We ran transition-state theory on HSE06-D3(BJ)//r²SCAN+rVV10 on the reaction O-H* + Ru(PhEt)(Et-chd) → O-Ru(PhEt)(Et-chd·H)* (Ru(PhEt)(Et-chd) = (1-ethyl-1,4-cyclohexadiene)(ethylbenzene)ruthenium) on SiOCH model surface of methylated a-SiO$_2$ (2.8 Si-CH$_3$/nm², 1.4 OH/nm²) (1.45 nm² supercell, gas pressure 10 Pa) (remark: r2SCAN+rVV10 missed its lab check on sticking probabilities; a lower path may exist; one patch of a glass that a learned potential made; the product can fall back, so it assumes a further step that takes 1 s; the slab may have a lower form; with estimated vibrations) and found that its log10 of the site-normalized net reaction rate in s⁻¹ at 150 °C, with competing channels neglected is -11.6, its log10 of the site-normalized net reaction rate in s⁻¹ at 250 °C, with competing channels neglected is -12.5, its log10 of the site-normalized net reaction rate in s⁻¹ at 350 °C, with competing channels neglected is -13.1 and its log10 of the site-normalized net reaction rate in s⁻¹ at 450 °C, with competing channels neglected is -13.5.
We ran transition-state theory on rev-vdW-DF2//r²SCAN+rVV10 on the reaction O-H* + Mo(MeCp)(CO)2(NO) → O-Mo(CO)2(NO)* + MeCpH (Mo(MeCp)(CO)2(NO) = dicarbonyl(methylcyclopentadienyl)(nitrosyl)molybdenum) on β-Si3N4(0001) with 6.0 OH and 6.0 NH per nm² (1.50 nm² cell, gas at 10 Pa) (remark: this method missed its lab check on sticking probabilities; a higher saddle may lie on the way; an unconfirmed saddle; the slab has a lower form) and found that its log10 of the site-normalized net reaction rate in s⁻¹ at 150 °C, with competing channels neglected is -12.2, its log10 of the site-normalized net reaction rate in s⁻¹ at 250 °C, with competing channels neglected is -10.3, its log10 of the site-normalized net reaction rate in s⁻¹ at 350 °C, with competing channels neglected is -8.9 and its log10 of the site-normalized net reaction rate in s⁻¹ at 450 °C, with competing channels neglected is -7.9.
We ran transition-state theory on rev-vdW-DF2//r²SCAN+rVV10 on the reaction [C4H10O3P]H* + Hf(MeCp)2Me(OMe) → [C4H10O3P]Hf(MeCp)2(OMe)* + CH4 (Hf(MeCp)2Me(OMe) = methoxo(methyl)bis(methylcyclopentadienyl)hafnium) at a full inhibitor layer of butylphosphonic acid (bound by BuPO3H2 → PC4H10O3* + ½ H2; 5.7 per nm²) on Ru (0001), bare (1.57 nm² supercell, gas pressure 10 Pa) (remark: not checked against measurements; from a constrained structure, not a true saddle; its electronic state is in doubt; the final products' energy is unknown; the reference layer relaxed to a lower form; with estimated vibrations) and found that its log10 of the site-normalized net reaction rate in s⁻¹ at 150 °C, with competing channels neglected is -77.9, its log10 of the site-normalized net reaction rate in s⁻¹ at 250 °C, with competing channels neglected is -63.8 and its log10 of the site-normalized net reaction rate in s⁻¹ at 350 °C, with competing channels neglected is -54.3.
When the reaction O-[C4H12NSi]* + MoO2Br2 → O-MoOBr2(O[C4H12NSi])* at a full inhibitor layer of bis(dimethylamino)dimethylsilane (bound by SiMe2(NMe2)2 + H* → SiC4H12N* + C2H7N; 1.8 per nm²) on amorphous Al$_2$O$_3$ surface with an OH density of 7.2 nm⁻² (1.11 nm² supercell, gas pressure 10 Pa) is calculated with transition-state theory on rev-vdW-DF2//r²SCAN+rVV10 (remark: not checked against measurements; from a constrained structure, not a true saddle; one patch of a glass that a learned potential made; the product can fall back, so it assumes a further step that takes 1 s; the slab has a lower form; with estimated vibrations), the log10 of the site-normalized net reaction rate in s⁻¹ at 250 °C, with competing channels neglected is -13.6, the log10 of the site-normalized net reaction rate in s⁻¹ at 400 °C, with competing channels neglected is -10.7 and the log10 of the site-normalized net reaction rate in s⁻¹ at 550 °C, with competing channels neglected is -10.0.